Simulation summary

Crystal  Case  Theory  Remark  Mean length of the stretching bonds [Å]  Cartesian force constant between the bond's two atoms (along the bond) [eV/Å²]
α-cristobalite SiO2(101) surface with 4.9 single silanol groups per nm²  band of the O-H stretch of OH bonded to Hf and Si (one mode per cell) at the reacting site after the step O-H* + Hf(OiPr)4 → O-Hf(OiPr)3* + iPrOH, cell area 1.6 nm²  r²SCAN+rVV10  the product may have lower forms  0.968  46.6